Computed values

Formula	Symmetry	Case	Method	Computed bandgap [eV]	experimental value
HfZrBiSb	P3̄m1	(112̄0) slab, 8.2 Å film	HSE12s	0.00	-
SrO	P6₃/mmc	(101̄1) slab, 14.9 Å film	hybrid DFT (HSE06)	3.02	bulk SrO (Fm-3m): band gap 5.8 eV